RPBE gives aluminium (Al) [Fm-3m, #225] (in tension along [111], other stresses relaxed) a true tensile stress (at 1% tensile strain) of 0.83 GPa, a true tensile stress (at 2.5% tensile strain) of 1.99 GPa, a true tensile stress (at 5% tensile strain) of 3.71 GPa, a true tensile stress (at 7.5% tensile strain) of 5.19 GPa, a true tensile stress (at 10% tensile strain) of 6.45 GPa and a true tensile stress (at 12.5% tensile strain) of 7.51 GPa.
r²SCAN predicts that gallium monophosphide (GaP) [F-43m, #216] (in tension along [110], other stresses relaxed) has a true tensile stress (at 15% tensile strain) of 14.7 GPa, a true tensile stress (at 17.5% tensile strain) of 15.8 GPa, a true tensile stress (at 20% tensile strain) of 16.7 GPa, a true tensile stress (at 22.5% tensile strain) of 17.3 GPa, a true tensile stress (at 25% tensile strain) of 17.5 GPa and a true tensile stress (at 27.5% tensile strain) of 17.4 GPa.